Calculated properties

compound; symmetry; system; method; remark; mean electron mass [m_e]
stannite Cu₂CdSiTe₄; I4̄2m, tetragonal; +2.4% biaxial strain in (110), no Poisson relaxation; r2SCAN; doubtful; 0.08
monoclinic Bi₃SbS₃; P2₁/m, monoclinic; -; PBEsol; doubtful; 0.26
cubic Cs₆TaNbTe₈; P4̄3m, cubic; -; PBEsol; -; 0.81
monoclinic C₅FeS₅; C2/c, monoclinic; -; rVV10; -; 2.83
cubic Ba₂CrNbO₆; Fm3̄m, cubic; -; r²SCAN+rVV10; not the ground state; 0.60
monoclinic C₂H₅O₃Re; P2₁/c, monoclinic; at 3 GPa; rVV10; -; 3.27
triclinic C₁₂H₄N₂Se₂; P1̄, triclinic; -; rVV10; -; 1.60
orthorhombic In₃GaAl₂As₆; C222, orthorhombic; -; MS0; -; 0.06
MgZn4STe4; I-4m2; +4.5% uniaxial strain along [110]; r2SCAN; -; 0.15
tetragonal Cs₂NiCl₅; P4/mmm, tetragonal; -; HISS; doubtful; 4.06
trigonal ScZrTaO₆; P3̄1c, trigonal; -; HSE06; -; 1.28
N; C2/m; at 2 GPa; GLLB-SC; doubtful: the differences between the cells may be largely numerical noise or rounding; 2.15